Calculated properties

[DFT-HSE06] wurtzite AlN (space group P63mc), Sb on N's site, charge +1, spin 1/2, about C3v symmetry, nucleus: Sb with 4 Al at 2.39 to 2.55 Å, part of the defect and with the most spin: quadrupole coupling eQVzz/h of ¹²¹Sb = -848 MHz, field-gradient asymmetry η = 0.00, net spin on the atom (in its Voronoi cell) = 0.445 electrons, net s spin on the atom (in its PAW sphere) = 0.010 electrons, net p spin on the atom (in its PAW sphere) = 0.328 electrons, net f spin on the atom (in its PAW sphere) = 0.001 electrons
[RPBE at r2SCAN's lattice] corundum (aluminium oxide), lithium substitutional on aluminum, C3 geometry, q = -2: mean distance from Li to 3 O neighbours (for the defect's Li) = 1.900 Å
[RPBE//rev-vdW-DF2] the reaction Zn(C2H5)2* → Zn(C2H5)* + C2H5* on Ir(111) precovered with 1.9 hfac per nm², 1.61 nm² cell, hfac: hexafluoroacetylacetonate (remark: the clean surface's cell may differ in width; further bonds break past the saddle): energy of the transition state less that on the clean surface, both relative to the gas = 0.94 eV
[TASK] Si_Al defect near the interface between amorphous Al2O3 and the amorphous InGaZnO4 beneath it, 0.9 angstroms inside the Al2O3 (amorphous) from interface 1 (remark: one site in one model; shallow levels aren't counted): stable charge across the gap of amorphous InGaZnO4 = 1 e
[DFT-r2SCAN] amorphous indium zinc oxide with an atomic In:Zn ratio of 1:1, O atom (bonded to 3 In and 1 Zn; 3.47 Å from the defect) at an O vacancy (charge 0; the missing O was bonded to 3 In and 1 Zn; nearest metals Zn at 1.6 Å, In at 2.0 Å, In at 2.0 Å, In at 2.9 Å and In at 3.1 Å) (remark: not checked against measurements; a learned potential made the glass; with the core hole its sign may differ): initial-state O 1s binding-energy shift (relative to its element's mean in the defect-free film) = 0.27 eV, initial-state O 1s binding-energy shift (relative to the same atom without the defect) = -0.06 eV
[r2SCAN ΔSCF] rhombohedral lanthanum aluminum oxide, strontium–strontium complex (Sr_La–Sr_La), charge 0, atom: Sr with 12 O at 2.37 to 3.07 Å, part of the defect (remark: such values missed their lab check, which had only other elements): core-level Sr 3d binding-energy shift (relative to Sr on La's site at charge -1) = -0.14 eV, initial-state part of the Sr 3d shift (relative to Sr on La's site at charge -1) = -0.16 eV, final-state (screening) part of the Sr 3d shift (relative to Sr on La's site at charge -1) = 0.02 eV
[DD-PBE0 on HSE06 geometries] zinc-blende GaP (space group F-43m), Au on Ga's site, charge -1, spin 1/2, about Cs symmetry, nucleus: P with 3 Ga at 2.33 to 2.35 Å and 1 Au at 2.42 Å, with the most spin (remark: the isotropic part lacks core polarization): isotropic ³¹P hyperfine coupling a = 229 MHz, axial ³¹P hyperfine coupling b (A∥ = a + 2b) = 92.2 MHz
[rev-vdW-DF2] reaction NiCl* → Ni* + Cl* on Ni/Si-terminated NiSi(010) (axes b < a < c) (remark: the saddle has no imaginary mode on a rigid slab; the saddle is mainly another motion than the bond's breaking): Ni-Cl distance in the transition state (breaking bond) = 2.29 Å, net Bader charge on the adsorbate in the transition state = -0.72 e, zero-point correction to the forward barrier = -0.01 eV